1. Zn2CoNi in C2/m: r²SCAN volume 11.9 Å³ per atom
2. Ag3Al in No. 194: PBEsol density of states within about 0.2 eV of the Fermi level 0.293 states/eV per atom